HLE17 run on GaAl2N3 (gallium aluminum nitride) (space group P31m), neutral N monovacancy (next to 4 Al), 36-site supercell finished: total spin magnetic moment of the cell = 1 Bohr magnetons, maximum site-projected spin moment = 0.072 Bohr magnetons